First-principles data

[r2SCAN + T-matrix and Boltzmann transport] rutile SnO2 in P4_2/mnm, Hf_Sn, neutral charge state, isotropic average (remark: this method missed its lab check): κph (T = 300 K, n_def = 1 × 10¹⁷ cm⁻³) = 47.1 W/(m·K), lattice thermal conductivity at room temperature for a defect concentration of 1 × 10¹⁸ cm⁻³ = 47.0 W/(m·K), κph (T = 300 K, n_def = 1 × 10¹⁹ cm⁻³) = 45.8 W/(m·K), phonon thermal conductivity at room temperature and a defect density of 1 × 10²⁰ cm⁻³ = 38.4 W/(m·K), 300 K lattice thermal conductivity at a defect density of 1E21 cm-3 = 22.3 W/(m·K)
[HSE06 ΔSCF on r2SCAN+rVV10 geometries] bare (10-10)-oriented β-Si3N4 surface, Hf atom (in Cl2Hf; bonded to 2 Cl, and to 3 N of the surface) of reacted HfCl4 (split into Cl2Hf (on N and Si) and 2 × Cl (on Si)), θ = 0.76 nm⁻² (remark: not checked against measurements; other products may be lower; less sure, as electrons probably drifted into a level that the hole pulls down; less sure for a transition metal in a compound): ΔBE(Hf 4f7/2) vs. gas-phase HfCl4 (reference Hf bonded to 4 Cl) = -1.27 eV